Hf2TiGeO8 (space group P1)
functional: DFT (PBE)
E_mix (ref. HfTiO₄ and HfGeO₄, both Pc): -0.020 meV/atom